r2SCAN on r2SCAN+rVV10 geometries run on Si4O5N2 in non-crystalline form, one Ar atom, closest guest–host pair Ar···O at 2.57 Å, in one cell's bottleneck, bounded by a ring of 7 Si, 3 N and 4 O and centred 2.15 Å from the nearest atom of the glass without the guest (remark: not checked against measurements; a learned potential made the glass) finished: barrier to permeation (highest point of the easiest path through the glass, relative to the free gas) = 1.60 eV, barrier to diffusion (highest point of the easiest path through the glass, relative to the lowest site) = 1.45 eV
r2SCAN+rVV10 run on amorphous SiO2 (low density), one H2O molecule, at the limiting aperture of a single model cell, centered 3.02 Å from the closest atom of the undeformed glass, with a nearest contact of 2.19 Å from diffusant H to network O (remark: not checked against measurements; the glass is a bond-switching model; what the saddle joins is unconfirmed; a lower path may be missing; the top is approximate, as no saddle converged) finished: barrier to permeation (highest point of the easiest path through the glass, relative to the free gas) = -0.27 eV, barrier to diffusion (highest point of the easiest path through the glass, relative to the lowest site) = 0.21 eV, zero-point correction to the barrier to permeation = 0.06 eV
r2SCAN on r2SCAN+rVV10 geometries run on BPSG dielectric containing three boron and two phosphorus atoms per 14 silicon atoms (represented by Si28B6P4O75), one Kr atom, at the bottleneck of one simulation cell, in a ring of 5 Si, 1 B, 1 P and 7 O atoms, centered 2.05 Å from the nearest atom of the unperturbed glass, shortest contact Kr–O 2.66 Å (remark: not checked against measurements; the glass is a bond-switching model) finished: barrier to permeation (highest point of the easiest path through the glass, relative to the free gas) = 1.83 eV, barrier to diffusion (highest point of the easiest path through the glass, relative to the lowest site) = 1.71 eV
PBE0-D3(BJ) on r2SCAN+rVV10 geometries run on porous OSG low-k dielectric (SiCOH) with Si:CH3 = 3:2 (represented by Si27C18O45H54), one CO2 molecule, at the limiting aperture of a single model cell, centered 2.68 Å from the closest atom of the undeformed glass, with a nearest contact of 2.72 Å from diffusant C to network H (remark: not checked against measurements; the glass is a bond-switching model; a lower path may be missing) finished: barrier to permeation (highest point of the easiest path through the glass, relative to the free gas) = -0.21 eV, barrier to diffusion (highest point of the easiest path through the glass, relative to the lowest site) = 0.21 eV
rev-vdW-DF2 on r2SCAN+rVV10 geometries run on amorphous hydrogenated carbon (a-C:H) containing 36 at.% hydrogen (C96H54 model), one HCl molecule, in the bottleneck ring (27 C) of one supercell, centered 1.48 Å from the nearest atom of the undistorted network, nearest contact 1.45 Å (H–C) (remark: not checked against measurements; the glass is a bond-switching model; for the intact gas, which may also react with the glass) finished: barrier to permeation (highest point of the easiest path through the glass, relative to the free gas) = 3.55 eV, barrier to diffusion (highest point of the easiest path through the glass, relative to the lowest site) = 4.01 eV
PBE0-D3(BJ) on r2SCAN+rVV10 geometries run on amorphous SiOCN network in which 11% of the atoms are hydrogen (simulation cell Si40O40N18C10H14), one Cl2 molecule (remark: not checked against measurements; the glass is a bond-switching model; for the intact gas, which may also react with the glass; may be too low, as a cell with no path isn't counted) finished: barrier to permeation (highest point of the easiest path through the glass, relative to the free gas, median over 2 cells) = 0.38 eV, barrier to diffusion (highest point of the easiest path through the glass, relative to the lowest site, median over 2 cells) = 0.87 eV
rev-vdW-DF2 on r2SCAN+rVV10 geometries run on a-SiO2 with OH:Si = 1:6 (Si36O75H6 cell), one H2O molecule (remark: not checked against measurements; the glass is a bond-switching model; in some cells a lower path may be missing) finished: barrier to permeation (highest point of the easiest path through the glass, relative to the free gas, median over 5 cells) = 0.28 eV, barrier to diffusion (highest point of the easiest path through the glass, relative to the lowest site, median over 5 cells) = 0.94 eV
rev-vdW-DF2 on r2SCAN+rVV10 geometries run on a-Si:H (10% H, H12Si108 cell), one NH3 molecule, at the bottleneck of a single glass model, 17-ring of Si atoms, centered 0.81 Å from the nearest atom of the undeformed glass, closest gas–glass pair H–H at 1.64 Å (remark: not checked against measurements; a learned potential made the glass; for the intact gas, which may also react with the glass) finished: barrier to permeation (highest point of the easiest path through the glass, relative to the free gas) = 1.05 eV, barrier to diffusion (highest point of the easiest path through the glass, relative to the lowest site) = 1.96 eV